Computed values

We ran r2SCAN on A15 Cr3Ir and found that its density of states at the Fermi level with spin-orbit coupling is 0.92 per eV per atom and its binding energy per atom relative to free atoms (SOC included) is 4.26 eV atom⁻¹. When HfIrZn [Cmcm] is calculated with r2SCAN, the density of states at the Fermi level with spin-orbit coupling is 0.34 per eV per atom and the binding energy per atom relative to free atoms (SOC included) is 5.45 eV atom⁻¹. We ran r2SCAN on PtSi2Ti2 [P4/mbm] and found that its density of states at the Fermi level with spin-orbit coupling is 0.60 per eV per atom and its binding energy per atom relative to free atoms (SOC included) is 5.68 eV atom⁻¹. When Cs3F9Hg2K [P-3m1] is calculated with r2SCAN, the density of states at the Fermi level with spin-orbit coupling is 0.20 per eV per atom. When GaPt5 [Cmmm] is calculated with r2SCAN, the density of states at the Fermi level with spin-orbit coupling is 0.84 per eV per atom. When La2PtSi3 [Fmmm] is calculated with r2SCAN, the density of states at the Fermi level with spin-orbit coupling is 0.61 per eV per atom and the binding energy per atom relative to free atoms (SOC included) is 5.56 eV atom⁻¹. We ran r2SCAN on InPd4Pt4 [I4/mmm] and found that its density of states at the Fermi level with spin-orbit coupling is 0.94 per eV per atom. We ran r²SCAN+rVV10 on As2Sn2Te5 [P-3m1] and found that its density of states at the Fermi level with spin-orbit coupling is 0.014 per eV per atom. When B2CaCoIr [I-4m2] is calculated with r2SCAN, the density of states at the Fermi level with spin-orbit coupling is 0.15 per eV per atom and the binding energy per atom relative to free atoms (SOC included) is 5.59 eV atom⁻¹. When AuSnS2 [R-3m] is calculated with r²SCAN+rVV10, the density of states at the Fermi level with spin-orbit coupling is 0.42 per eV per atom. We ran r²SCAN+rVV10 on Sn4BiSb3 [Pm-3m] and found that its density of states at the Fermi level with spin-orbit coupling is 0.47 per eV per atom. We ran r2SCAN on Al2Hf3NNi [Fd-3m] and found that its density of states at the Fermi level with spin-orbit coupling is 0.23 per eV per atom and its binding energy per atom relative to free atoms (SOC included) is 5.98 eV atom⁻¹. We ran r2SCAN on Au4CaIn2Zn [R-3m] and found that its density of states at the Fermi level with spin-orbit coupling is 0.30 per eV per atom. We ran r2SCAN on Ti3V3Ir2 [R32] and found that its density of states at the Fermi level with spin-orbit coupling is 0.77 per eV per atom and its binding energy per atom relative to free atoms (SOC included) is 5.67 eV atom⁻¹. We ran r²SCAN+rVV10 on BaCdSb2 [I4/mmm] and found that its density of states at the Fermi level with spin-orbit coupling is 0.14 per eV per atom. We ran r2SCAN on CoIrPt6 [I4/mmm] and found that its density of states at the Fermi level with spin-orbit coupling is 0.81 per eV per atom and its binding energy per atom relative to free atoms (SOC included) is 5.28 eV atom⁻¹. We ran r2SCAN on AuPtYZn [R3m] and found that its density of states at the Fermi level with spin-orbit coupling is 0.47 per eV per atom. When Hf2PtRh5 [Pbam] is calculated with r2SCAN, the density of states at the Fermi level with spin-orbit coupling is 0.60 per eV per atom and the binding energy per atom relative to free atoms (SOC included) is 6.30 eV atom⁻¹. We ran r²SCAN+rVV10 on La4Sb2N [I4/mmm] and found that its density of states at the Fermi level with spin-orbit coupling is 0.61 per eV per atom. We ran r²SCAN+rVV10 on IN4 [Pna2_1] and found that its density of states at the Fermi level with spin-orbit coupling is 0.05 per eV per atom. When HfPt2Sc3 [Pmc2_1] is calculated with r2SCAN, the density of states at the Fermi level with spin-orbit coupling is 0.83 per eV per atom and the binding energy per atom relative to free atoms (SOC included) is 5.71 eV atom⁻¹. We ran r²SCAN+rVV10 on SeSn2Te2 [R-3m] and found that its density of states at the Fermi level with spin-orbit coupling is 0.40 per eV per atom. When Zr2CBi [P63/mmc] is calculated with r2SCAN, the density of states at the Fermi level with spin-orbit coupling is 0.47 per eV per atom. We ran r2SCAN on NiPt [R-3m] and found that its density of states at the Fermi level with spin-orbit coupling is 0.64 per eV per atom and its binding energy per atom relative to free atoms (SOC included) is 4.96 eV atom⁻¹. When Au3Sn2Sr3 [Cmcm] is calculated with r2SCAN, the density of states at the Fermi level with spin-orbit coupling is 0.52 per eV per atom. When B4Ca2Co3Ir2 [Fmmm] is calculated with r2SCAN, the density of states at the Fermi level with spin-orbit coupling is 0.53 per eV per atom and the binding energy per atom relative to free atoms (SOC included) is 5.47 eV atom⁻¹. We ran r2SCAN on MoNiPt4 [P2/c] and found that its density of states at the Fermi level with spin-orbit coupling is 0.71 per eV per atom. When AgPt [P-6m2] is calculated with r2SCAN, the density of states at the Fermi level with spin-orbit coupling is 0.41 per eV per atom. We ran r²SCAN+rVV10 on BiHgN [P-1] and found that its density of states at the Fermi level with spin-orbit coupling is 0.26 per eV per atom. When AuCa4Pt2 [R-3m] is calculated with r2SCAN, the density of states at the Fermi level with spin-orbit coupling is 0.42 per eV per atom. When Sr3FeSb2O9 [C2/m] is calculated with r²SCAN+U, the density of states at the Fermi level with spin-orbit coupling is 0.06 per eV per atom. We ran r2SCAN on Fe3NiSb4 [P2/m] and found that its density of states at the Fermi level with spin-orbit coupling is 0.53 per eV per atom.